Q: What does PBEsol give for monoclinic PbCdSn₂Se₄ [P2/m, no. 10]?
A: The polycrystalline shear modulus in the Voigt-Reuss-Hill approximation is 24.92 GPa, the Young's modulus (Voigt–Reuss–Hill average) is 65.34 GPa, the Poisson's ratio νH in the Hill approximation is 0.311, the aggregate compressional wave velocity VP is 3.602 km/s, the polycrystalline transverse sound velocity is 1.887 km/s and the elastic-constant Debye temperature TD is 212.4 K.

Q: What does PET-OMAD-S (machine-learned potential) give for trigonal SnGeSi₄ [P3m1, no. 156] (at 2 GPa)?
A: The atomic volume is 22.0 Å3/atom.

Task: estimate the PBEsol result for tetragonal TaCu₅ [P4/mmm, no. 123].
Answer: heat of formation 0.06 eV atom⁻¹

Q: What does r²SCAN give for tetragonal W₄Al₃ [I4/mmm, no. 139]?
A: The atomic volume is 15.4 Å3/atom.

Q: What does LDA+U give for rhombohedral CsMgZnBO₃Br₂ [R3, no. 146]?
A: The electron effective mass m* is 0.41 m0.

Task: estimate the HISS result for tetragonal Li₂CdSnSe₄ [I-42m, no. 121].
Answer: calculated bandgap 2.66 eV
When Li2CdSnSe4 (orthorhombic) is measured, the band gap is 2.2 eV.

Q: What does MS-B86bl give for tetragonal Pd₂PtSn [P4/mmm, no. 123] (-4.5% biaxial strain in the (001) plane)?
A: The calculated bandgap is 0.00 eV.

Task: estimate the SCAN result for rhombohedral Ba₂CuSi [R3m, no. 160] (on the lattice of Ba2PtSi).
Answer: calculated bandgap 0.00 eV

Q: What does HSE06+BSE give for rhombohedral KHS [R3m, no. 160]?
A: The Eb (lowest direct exciton) is 0.742 eV, the energy of the first bright exciton is 3.651 eV and the BSE refractive index at 589 nm is 1.929.

Task: estimate the r²SCAN+SOC result for tetragonal Sc₂RuAg₂ [I4/mmm, no. 139].
Answer: heat of formation -0.47 eV atom⁻¹

Q: What does WC give for orthorhombic MnFe [Pmmn, no. 59]?
A: The density of states within about 0.4 eV of the Fermi energy is 1.209 states/eV per atom.

Q: What does HSE06 give for tetragonal GdVO₄ [P4/nbm, no. 125] (-3% uniaxial strain along [110])?
A: The maximum local spin moment is 6.952 Bohr magnetons, the total energy per atom referenced to zero strain is 5.189 meV per atom and the uniaxial stress σ (positive in tension) is -4.622 GPa.

Q: What does v2-sregTM give for tetragonal LiZn₂GaSe₄ [I-42m, no. 121]?
A: The directionally averaged hole effective mass (harmonic mean) is 0.415 m0.

Task: estimate the PBEsol result for YZr3 [P-6m2].
Answer: heat of formation 0.06 eV atom⁻¹

Q: What does rVV10 give for hexagonal Hf₃PtAl₃Si₂ [P-62m, no. 189]?
A: The density of states within about 0.2 eV of the Fermi energy is 0.746 states/eV per atom.

Q: What does optB88-vdW give for tetragonal Au₄TeSe [P4mm, no. 99]?
A: The maximum zone-centre phonon frequency ω_max of the modelled cell is 205.3 cm^-1.

Q: What does r²SCAN give for alpha-Zn₂V₂O₇?
A: The heat of formation is -2.24 eV atom⁻¹.

Q: What does r²SCAN give for tetragonal MgYAgAu [I4/mmm, no. 139]?
A: The crystal density is 8.411 g/cm³, the mean distance to the closest neighbouring atom is 2.939 angstrom, the lattice constant a is 4.871 angstrom, the c lattice constant is 13.91 angstrom, the mean interatomic distance between gold and its 14 nearest neighbouring atoms is 3.187 angstrom and the mean interatomic distance between silver and its 14 nearest neighbouring atoms is 3.199 angstrom.

Q: What does r²SCAN give for C15 TiCo2 [Fd-3m]?
A: The density of states within about 0.4 eV of the Fermi energy is 1.323 states/eV per atom.

Q: What does HSE06 give for GeBi4STe6 [P-3m1]?
A: The calculated bandgap is 0.78 eV.

Q: What does GAM give for monoclinic In₅GaAs₂Bi₄ [C2, no. 5] (on the lattice of In5GaAs2Sb4)?
A: The density of states within about 0.4 eV of the Fermi energy is 0.117 states/eV per atom.

Task: estimate the HISS+SOC result for LaNi2PC [Cmcm].
Answer: calculated bandgap 0.00 eV

Q: What does r²SCAN+rVV10 give for rhombohedral CuSnGe₂O₆ [R3, no. 146]?
A: The heat of formation is -1.46 eV atom⁻¹.

Task: estimate the HSE06 result for rhombohedral FeAsF₆ [R-3, no. 148] (remark: not the ground state; without LO-TO splitting).
Answer: ω_max(Γ) 597 cm^-1

Task: estimate the LDA result for orthorhombic LaCoC₂ [Amm2, no. 38].
Answer: density of states within about 0.2 eV of the Fermi energy 0.396 states/eV per atom and ⟨vF⟩ 2.078 10⁵ m/s

Q: What does PBE0 give for rhombohedral Pb₄SnS₄Se [R-3m, no. 166]?
A: The atomic volume is 26.8 Å3/atom.

Q: What does r²SCANh give for chalcopyrite AgInSe₂?
A: The calculated bandgap is 0.98 eV.
In experiments on it, the band gap is 1.24 eV (chalcopyrite, 300 K).

Q: What does r²SCAN give for orthorhombic Rb₂Au₂SeS [Amm2, no. 38]?
A: The atomic volume is 31.6 Å3/atom.

Task: estimate the PBEsol result for VNb5N6 [P-62m].
Answer: density of states within about 0.4 eV of the Fermi energy 0.254 states/eV per atom, polycrystalline shear modulus in the Voigt-Reuss-Hill approximation 210.8 GPa, Young's modulus (Voigt–Reuss–Hill average) 524.1 GPa, elastic stiffness c11 614.9 GPa, elastic stiffness c12 217.4 GPa and elastic stiffness c13 179.8 GPa

Task: estimate the PET-MAD-S 1.6 (machine-learned potential) result for HfTaTi2N2 [Pm].
Answer: polycrystalline shear modulus in the Voigt-Reuss-Hill approximation 119.9 GPa, Young's modulus (Voigt–Reuss–Hill average) 300.0 GPa, Poisson's ratio νH in the Hill approximation 0.251, aggregate compressional wave velocity VP 5.969 km/s, polycrystalline transverse sound velocity 3.443 km/s and elastic-constant Debye temperature TD 481.3 K

Task: estimate the PBEsol result for trigonal LuZr₃Al₈ [P3m1, no. 156].
Answer: density of states within about 0.4 eV of the Fermi energy 0.425 states/eV per atom, polycrystalline shear modulus in the Voigt-Reuss-Hill approximation 87.71 GPa, Young's modulus (Voigt–Reuss–Hill average) 208.3 GPa, elastic stiffness c11 238.6 GPa, elastic stiffness c12 47.09 GPa and elastic stiffness c13 55.30 GPa

Q: What does PET-MAD-S 1.6 (machine-learned potential) give for RaInO6I [P312]?
A: The minimum optical phonon frequency ω_min at the Γ point (imaginary modes negative) is 80.33 cm^-1.